Simulation summary

reaction of SiF4 with SiHCl3 to form SiCl3SiF3 and HF in the gas phase
functional: transition-state theory with Eckart tunneling on r2SCAN-D4//ωB97X-D3(BJ)
remark: not checked against measurements
log10(k∞/cm³ molecule⁻¹ s⁻¹) at 100 °C: -54.0
log10(k∞/cm³ molecule⁻¹ s⁻¹) at 200 °C: -45.6
log10(k∞/cm³ molecule⁻¹ s⁻¹) at 300 °C: -40.1
log10(k∞/cm³ molecule⁻¹ s⁻¹) at 400 °C: -36.1

insertion SiH2Cl2(g) + GeH2(g) → GeH3SiHCl2(g)
functional: transition-state theory with Eckart tunneling on CCSD(T)//ωB97X-D3(BJ)
remark: the same calculation in ωB97M-V missed its lab check on rates; a lower saddle may exist; overstated, as the saddle lies below the reactants; may be far slower at low pressure; its basis overbinds saddles with such heavy atoms, so the barrier is probably too low
log10(k∞/cm³ molecule⁻¹ s⁻¹) at 100 °C: -11.9
log10(k∞/cm³ molecule⁻¹ s⁻¹) at 200 °C: -12.3
log10(k∞/cm³ molecule⁻¹ s⁻¹) at 300 °C: -12.5
log10(k∞/cm³ molecule⁻¹ s⁻¹) at 400 °C: -12.6

gas-phase abstraction MoH2Cp2 + F → MoHCp2 + HF
functional: transition-state theory with Eckart tunneling on r2SCAN-D4//ωB97X-D3(BJ)
remark: not checked against measurements; in ωB97M-V at 300 °C it's limited by collisions, so only an upper bound; overstated, as the saddle lies below the reactants
log10(k∞/cm³ molecule⁻¹ s⁻¹) at 100 °C: -9.3
log10(k∞/cm³ molecule⁻¹ s⁻¹) at 200 °C: -9.2
log10(k∞/cm³ molecule⁻¹ s⁻¹) at 300 °C: -9.2
log10(k∞/cm³ molecule⁻¹ s⁻¹) at 400 °C: -9.1

MoO(OH)2Cl2 + H2O → MoO(OH)3Cl + HCl (gas-phase protonolysis)
functional: transition-state theory with Eckart tunneling on ωB97M-V//ωB97X-D3(BJ)
remark: this method missed its lab check on rates
log10(k∞/cm³ molecule⁻¹ s⁻¹) at 100 °C: -14.9
log10(k∞/cm³ molecule⁻¹ s⁻¹) at 200 °C: -14.7
log10(k∞/cm³ molecule⁻¹ s⁻¹) at 300 °C: -14.5
log10(k∞/cm³ molecule⁻¹ s⁻¹) at 400 °C: -14.3

the gas-phase protolysis SiF4 + HN(CH3)2 → SiF3N(CH3)2 + HF
functional: transition-state theory with Eckart tunneling on CCSD(T)//ωB97X-D3(BJ)
remark: the same calculation in ωB97M-V missed its lab check on rates
log10(k∞/cm³ molecule⁻¹ s⁻¹) at 100 °C: -27.9
log10(k∞/cm³ molecule⁻¹ s⁻¹) at 200 °C: -25.0
log10(k∞/cm³ molecule⁻¹ s⁻¹) at 300 °C: -23.1
log10(k∞/cm³ molecule⁻¹ s⁻¹) at 400 °C: -21.7

gas-phase reaction HfCpCl3 + B(OH)(OSiH3)2 → Hf(OB(OSiH3)2)Cl3 + CpH, second reactant: a molecular model of boron's hydroxyl; surface modeled: silica
functional: transition-state theory with Eckart tunneling on PBE0-D3(BJ)//ωB97X-D3(BJ)
remark: not checked against measurements; another of the model's groups binds in the highest saddle, which may lie too low; part of the path wasn't followed, so the barrier may be higher
log10(k∞/cm³ molecule⁻¹ s⁻¹) at 100 °C: -25.3
log10(k∞/cm³ molecule⁻¹ s⁻¹) at 200 °C: -23.6
log10(k∞/cm³ molecule⁻¹ s⁻¹) at 300 °C: -22.4
log10(k∞/cm³ molecule⁻¹ s⁻¹) at 400 °C: -21.6

gas-phase reaction of WOF4 with (CH3)3CNH2 giving WO((CH3)3CNH)F3 and HF
functional: transition-state theory with Eckart tunneling on r2SCAN-D4//ωB97X-D3(BJ)
remark: the same calculation in ωB97M-V missed its lab check on rates
log10(k∞/cm³ molecule⁻¹ s⁻¹) at 100 °C: -18.3
log10(k∞/cm³ molecule⁻¹ s⁻¹) at 200 °C: -17.5
log10(k∞/cm³ molecule⁻¹ s⁻¹) at 300 °C: -16.9
log10(k∞/cm³ molecule⁻¹ s⁻¹) at 400 °C: -16.4

reaction of WO2Cl2 with SiHCl3 to form WO2(SiCl3)Cl and HCl in the gas phase
functional: transition-state theory with Eckart tunneling on CCSD(T)//ωB97X-D3(BJ)
remark: not checked against measurements; its basis overbinds saddles with such heavy atoms, so the barrier is probably too low
log10(k∞/cm³ molecule⁻¹ s⁻¹) at 100 °C: -40.1
log10(k∞/cm³ molecule⁻¹ s⁻¹) at 200 °C: -34.7
log10(k∞/cm³ molecule⁻¹ s⁻¹) at 300 °C: -31.2
log10(k∞/cm³ molecule⁻¹ s⁻¹) at 400 °C: -28.7

reaction of CoCl2 with SiH2Cl2 to form Co(SiHCl2)Cl and HCl in the gas phase
functional: transition-state theory with Eckart tunneling on PBE0-D3(BJ)//ωB97X-D3(BJ)
remark: not checked against measurements
log10(k∞/cm³ molecule⁻¹ s⁻¹) at 100 °C: -30.8
log10(k∞/cm³ molecule⁻¹ s⁻¹) at 200 °C: -27.0
log10(k∞/cm³ molecule⁻¹ s⁻¹) at 300 °C: -24.5
log10(k∞/cm³ molecule⁻¹ s⁻¹) at 400 °C: -22.7

gas-phase ligand exchange Rh(C2H4)2(acac) + SiH3N(CH3)2 → Rh(N(CH3)2)(C2H4)2 + SiH3OC(CH3)(CHC(CH3)(O)), acac: acetylacetonate
functional: transition-state theory with Eckart tunneling on PW6B95-D3(BJ)//ωB97X-D3(BJ)
remark: not checked against measurements; in ωB97M-V at 300 °C it's limited by the products' separation, so only an upper bound
log10(k∞/cm³ molecule⁻¹ s⁻¹) at 100 °C: -29.6
log10(k∞/cm³ molecule⁻¹ s⁻¹) at 200 °C: -25.1
log10(k∞/cm³ molecule⁻¹ s⁻¹) at 300 °C: -22.6
log10(k∞/cm³ molecule⁻¹ s⁻¹) at 400 °C: -21.6

the gas-phase ligand exchange NbF5 + SiCl(CH3)3 → NbClF4 + SiF(CH3)3
functional: transition-state theory with Eckart tunneling on r2SCAN-D4//ωB97X-D3(BJ)
remark: not checked against measurements
log10(k∞/cm³ molecule⁻¹ s⁻¹) at 100 °C: -20.9
log10(k∞/cm³ molecule⁻¹ s⁻¹) at 200 °C: -19.6
log10(k∞/cm³ molecule⁻¹ s⁻¹) at 300 °C: -18.7
log10(k∞/cm³ molecule⁻¹ s⁻¹) at 400 °C: -18.0

exchange reaction TiBr4(g) + Ga(CH3)3(g) → Ti(CH3)Br3(g) + Ga(CH3)2Br(g)
functional: transition-state theory with Eckart tunneling on ωB97M-V//ωB97X-D3(BJ)
remark: not checked against measurements
log10(k∞/cm³ molecule⁻¹ s⁻¹) at 100 °C: -17.6
log10(k∞/cm³ molecule⁻¹ s⁻¹) at 200 °C: -17.1
log10(k∞/cm³ molecule⁻¹ s⁻¹) at 300 °C: -16.8
log10(k∞/cm³ molecule⁻¹ s⁻¹) at 400 °C: -16.5

protonolysis reaction AlCl3 + CH3C(O)OH → Al(CH3C(O)O)Cl2 + HCl in the gas phase
functional: transition-state theory with Eckart tunneling on r2SCAN-D4//ωB97X-D3(BJ)
remark: the same calculation in ωB97M-V missed its lab check on rates; overstated, as the saddle lies below the reactants
log10(k∞/cm³ molecule⁻¹ s⁻¹) at 100 °C: -9.7
log10(k∞/cm³ molecule⁻¹ s⁻¹) at 200 °C: -10.4
log10(k∞/cm³ molecule⁻¹ s⁻¹) at 300 °C: -11.0
log10(k∞/cm³ molecule⁻¹ s⁻¹) at 400 °C: -11.4

gas-phase abstraction SiH(N(CH3)2)3 + CH3 → SiH(N(CH2)(CH3))(N(CH3)2)2 + CH4
functional: transition-state theory with Eckart tunneling on ωB97M-V//ωB97X-D3(BJ)
log10(k∞/cm³ molecule⁻¹ s⁻¹) at 100 °C: -17.6
log10(k∞/cm³ molecule⁻¹ s⁻¹) at 200 °C: -16.7
log10(k∞/cm³ molecule⁻¹ s⁻¹) at 300 °C: -16.1
log10(k∞/cm³ molecule⁻¹ s⁻¹) at 400 °C: -15.6

the gas-phase ligand exchange Ta(CH3)3Cl2 + SiCl(CH3)3 → Ta(CH3)2Cl3 + Si(CH3)4
functional: transition-state theory with Eckart tunneling on PBE0-D3(BJ)//ωB97X-D3(BJ)
remark: not checked against measurements
log10(k∞/cm³ molecule⁻¹ s⁻¹) at 100 °C: -39.4
log10(k∞/cm³ molecule⁻¹ s⁻¹) at 200 °C: -34.4
log10(k∞/cm³ molecule⁻¹ s⁻¹) at 300 °C: -31.2
log10(k∞/cm³ molecule⁻¹ s⁻¹) at 400 °C: -28.8

the gas-phase protolysis Rh(CH2CHCH2)(CO)2 + CH3C(O)OH → Rh(CH3C(O)O)(CO)2 + CH3CHCH2
functional: transition-state theory with Eckart tunneling on ωB97M-V//ωB97X-D3(BJ)
remark: this method missed its lab check on rates; part of the path wasn't followed, so the barrier may be higher
log10(k∞/cm³ molecule⁻¹ s⁻¹) at 100 °C: -24.3
log10(k∞/cm³ molecule⁻¹ s⁻¹) at 200 °C: -22.5
log10(k∞/cm³ molecule⁻¹ s⁻¹) at 300 °C: -21.3
log10(k∞/cm³ molecule⁻¹ s⁻¹) at 400 °C: -20.4

VCl4 + HI → VCl3I + HCl (gas-phase protonolysis)
functional: transition-state theory with Eckart tunneling on r2SCAN-D4//ωB97X-D3(BJ)
remark: the same calculation in ωB97M-V missed its lab check on rates
log10(k∞/cm³ molecule⁻¹ s⁻¹) at 100 °C: -20.4
log10(k∞/cm³ molecule⁻¹ s⁻¹) at 200 °C: -18.8
log10(k∞/cm³ molecule⁻¹ s⁻¹) at 300 °C: -17.7
log10(k∞/cm³ molecule⁻¹ s⁻¹) at 400 °C: -16.9

B(CH3)3 + N2H4 → B(CH3)2(NHNH2) + CH4 (gas-phase protonolysis)
functional: transition-state theory with Eckart tunneling on PW6B95-D3(BJ)//ωB97X-D3(BJ)
remark: the same calculation in ωB97M-V missed its lab check on rates
log10(k∞/cm³ molecule⁻¹ s⁻¹) at 100 °C: -26.4
log10(k∞/cm³ molecule⁻¹ s⁻¹) at 200 °C: -24.0
log10(k∞/cm³ molecule⁻¹ s⁻¹) at 300 °C: -22.3
log10(k∞/cm³ molecule⁻¹ s⁻¹) at 400 °C: -21.0

gas-phase addition Mo((CH3)3CN)2(N(CH3)2)2 + BH3 → MoH(BH2NC(CH3)3)((CH3)3CN)(N(CH3)2)2
functional: transition-state theory with Eckart tunneling on r2SCAN-D4//ωB97X-D3(BJ)
remark: not checked against measurements; in ωB97M-V at 300 °C it's limited by collisions, so only an upper bound; overstated, as the saddle lies below the reactants; may be far slower at low pressure; the pair may be trapped as a complex
log10(k∞/cm³ molecule⁻¹ s⁻¹) at 100 °C: -9.2
log10(k∞/cm³ molecule⁻¹ s⁻¹) at 200 °C: -9.2
log10(k∞/cm³ molecule⁻¹ s⁻¹) at 300 °C: -9.1
log10(k∞/cm³ molecule⁻¹ s⁻¹) at 400 °C: -9.3

gas-phase protolysis Pt(CH3)3Cp + N2H4 → Pt(NH2NH)(CH3)3 + CpH
functional: transition-state theory with Eckart tunneling on PW6B95-D3(BJ)//ωB97X-D3(BJ)
remark: the same calculation in ωB97M-V missed its lab check on rates
log10(k∞/cm³ molecule⁻¹ s⁻¹) at 100 °C: -30.0
log10(k∞/cm³ molecule⁻¹ s⁻¹) at 200 °C: -27.0
log10(k∞/cm³ molecule⁻¹ s⁻¹) at 300 °C: -24.9
log10(k∞/cm³ molecule⁻¹ s⁻¹) at 400 °C: -23.5

Al(CH3O)(CH3)Cl + CH3OH → Al(CH3O)2Cl + CH4 (gas-phase protonolysis)
functional: transition-state theory with Eckart tunneling on PW6B95-D3(BJ)//ωB97X-D3(BJ)
remark: the same calculation in ωB97M-V missed its lab check on rates; overstated, as the saddle lies below the reactants
log10(k∞/cm³ molecule⁻¹ s⁻¹) at 100 °C: -13.4
log10(k∞/cm³ molecule⁻¹ s⁻¹) at 200 °C: -13.7
log10(k∞/cm³ molecule⁻¹ s⁻¹) at 300 °C: -13.8
log10(k∞/cm³ molecule⁻¹ s⁻¹) at 400 °C: -13.8

exchange reaction ReCl5(g) + Al(CH3)3(g) → Re(CH3)Cl4(g) + Al(CH3)2Cl(g)
functional: transition-state theory with Eckart tunneling on ωB97M-V//ωB97X-D3(BJ)
remark: not checked against measurements; in ωB97M-V at 300 °C it's limited by collisions, so only an upper bound; a far lower saddle may exist; overstated, as the saddle lies below the reactants; a second search found a slower path, over a saddle; strong spin-orbit coupling is left out
log10(k∞/cm³ molecule⁻¹ s⁻¹) at 100 °C: -9.5
log10(k∞/cm³ molecule⁻¹ s⁻¹) at 200 °C: -9.5
log10(k∞/cm³ molecule⁻¹ s⁻¹) at 300 °C: -9.5
log10(k∞/cm³ molecule⁻¹ s⁻¹) at 400 °C: -9.8

the gas-phase reaction Ru(C2H5)Cp(CO)2 + SiCl(OSiH3)3 → Ru(C2H5)Cl(CO)2 + Si(OSiH3)3(cyclo[CHCHCHCHCH]), second reactant: a molecular model of a chloride; surface modeled: silica
functional: transition-state theory with Eckart tunneling on PW6B95-D3(BJ)//ωB97X-D3(BJ)
remark: not checked against measurements
log10(k∞/cm³ molecule⁻¹ s⁻¹) at 100 °C: -45.3
log10(k∞/cm³ molecule⁻¹ s⁻¹) at 200 °C: -39.5
log10(k∞/cm³ molecule⁻¹ s⁻¹) at 300 °C: -35.6
log10(k∞/cm³ molecule⁻¹ s⁻¹) at 400 °C: -32.9

gas-phase reaction Rh(Me-amd)(CO)2 + CH3CH2I → Rh(Me-amd)(C2H5)I(CO)2, Me-amd: N,N'-dimethylacetamidinate
functional: transition-state theory with Eckart tunneling on PBE0-D3(BJ)//ωB97X-D3(BJ)
remark: the same calculation in ωB97M-V missed its lab check on rates; may be far slower at low pressure; backside and radical paths weren't searched
log10(k∞/cm³ molecule⁻¹ s⁻¹) at 100 °C: -36.8
log10(k∞/cm³ molecule⁻¹ s⁻¹) at 200 °C: -32.3
log10(k∞/cm³ molecule⁻¹ s⁻¹) at 300 °C: -29.4
log10(k∞/cm³ molecule⁻¹ s⁻¹) at 400 °C: -27.3

the gas-phase protolysis Pt(MeCp)(CH3)2(OH) + H2O → Pt(MeCp)(CH3)(OH)2 + CH4
functional: transition-state theory with Eckart tunneling on r2SCAN-D4//ωB97X-D3(BJ)
remark: the same calculation in ωB97M-V missed its lab check on rates
log10(k∞/cm³ molecule⁻¹ s⁻¹) at 100 °C: -33.2
log10(k∞/cm³ molecule⁻¹ s⁻¹) at 200 °C: -29.3
log10(k∞/cm³ molecule⁻¹ s⁻¹) at 300 °C: -26.6
log10(k∞/cm³ molecule⁻¹ s⁻¹) at 400 °C: -24.7

vapor-phase conversion of ScBr3 and CH3 into ScBr2 and CH3Br by an abstraction mechanism
functional: transition-state theory with Eckart tunneling on CCSD(T)//ωB97X-D3(BJ)
remark: not checked against measurements; in ωB97M-V at 300 °C it's limited by the products' separation, so only an upper bound; its basis overbinds saddles with such heavy atoms, so the barrier is probably too low
log10(k∞/cm³ molecule⁻¹ s⁻¹) at 100 °C: -31.1
log10(k∞/cm³ molecule⁻¹ s⁻¹) at 200 °C: -26.5
log10(k∞/cm³ molecule⁻¹ s⁻¹) at 300 °C: -23.5
log10(k∞/cm³ molecule⁻¹ s⁻¹) at 400 °C: -21.4

the gas-phase ligand exchange WH2(O)Cl2 + SiH4 → WH3(O)Cl + SiH3Cl
functional: transition-state theory with Eckart tunneling on CCSD(T)//ωB97X-D3(BJ) (ωB97X-V for some structures)
remark: not checked against measurements; its basis overbinds saddles with such heavy atoms, so the barrier is probably too low
log10(k∞/cm³ molecule⁻¹ s⁻¹) at 100 °C: -24.4
log10(k∞/cm³ molecule⁻¹ s⁻¹) at 200 °C: -22.1
log10(k∞/cm³ molecule⁻¹ s⁻¹) at 300 °C: -20.5
log10(k∞/cm³ molecule⁻¹ s⁻¹) at 400 °C: -19.5